DFT results

## bare W(110) surface, reaction Hf(NMe2)4 → Hf(NMe2)3* + NMe2* (Hf(NMe2)4 = tetrakis(dimethylamido)hafnium) at a full inhibitor layer of (dimethylamino)dimethyl(octyl)silane (bound by SiMe2(nOct)(NMe2) → SiC11H26N* + CH3*; 1.3 per nm²), 1.48 nm² cell
r²SCAN+rVV10 results
remark: an unconfirmed saddle; the inhibitors move aside, over an unknown barrier
reacting Hf-N distance at the transition state: 3.49 Å
reacting N-W distance at the transition state: 2.11 Å